## Sb_5 on TiN(111):F, with F in all sites of the next N layer, unreacted with the surface
r²SCAN+rVV10 results
remark: this method missed its lab check; an idealized termination
E(heaped or upright) − E(flat-lying): -0.82 eV